| crystal | symmetry | functional | result |
|---|---|---|---|
| scandium zirconium indium carbide (ScZr2InC) | P4/mmm | DFT-r2SCAN | mean atoms-in-molecules (AIM) basin volume for Sc 11.6 Å^3; mean atoms-in-molecules (AIM) basin volume for Zr 16.5 Å^3; mean atoms-in-molecules (AIM) basin volume for In 34.0 Å^3; mean atoms-in-molecules (AIM) basin volume for C 16.0 Å^3 |
| YNi6Ga6 intermetallic | Immm | DFT-r2SCAN | mean atoms-in-molecules (AIM) basin volume for Y 14.0 Å^3; mean atoms-in-molecules (AIM) basin volume for Ni 12.7 Å^3; mean atoms-in-molecules (AIM) basin volume for Ga 14.0 Å^3 |
| GaCrAsO6 | P4_2nm | r2SCAN+U | mean atoms-in-molecules (AIM) basin volume for Ga 6.7 Å^3; mean atoms-in-molecules (AIM) basin volume for Cr 6.8 Å^3; mean atoms-in-molecules (AIM) basin volume for As 5.9 Å^3; mean atoms-in-molecules (AIM) basin volume for O 11.0 Å^3 |
| Zr2Ni2AlBi intermetallic | I-42d | DFT-r2SCAN | mean atoms-in-molecules (AIM) basin volume for Zr 15.4 Å^3; mean atoms-in-molecules (AIM) basin volume for Ni 21.2 Å^3; mean atoms-in-molecules (AIM) basin volume for Al 12.0 Å^3; mean atoms-in-molecules (AIM) basin volume for Bi 27.7 Å^3 |